Computed values

Calculations on trigonal TiS2 in P-3m1 (under biaxial strain of -1.5% in the (0001) plane) with GFN1-xTB (tight binding) (remark: doubtful: it relaxed to a cell whose proportions differ from the given one's by over 8%) yield a density of states within about 0.2 eV of the Fermi level of 0.310 states/eV per atom, a mean Fermi velocity of 1.039 10⁵ m/s, an energy relative to the unstrained cell of 2.848 meV/atom and a mean in-plane stress, positive in tension of -1.983 GPa.
Calculations on tetragonal InBAl2N4 in P-42m with PW91 yield a volume of 10.4 Å³ per atom.
With PBE, we obtain for hexagonal FeNbAs2Cl2 in P-6m2 (under biaxial strain of +1% in the (0001) plane) a density of states within about 0.2 eV of the Fermi level of 0.578 states/eV per atom, a spin polarisation near the Fermi level of 24.67 % and a largest spin moment on one atom of 0.417 μB.
With PBEsol, we obtain for NiAs-type CrSe in P63/mmc (under +3.6% shear between [1-100] and [0001]) (remark: not the ground state) a calculated band gap of 0.00 eV.